{"compound": "Ag2BaP4", "space_group": "No. 70", "method": "r2SCAN+rVV10", "formation energy [eV/atom]": -0.46}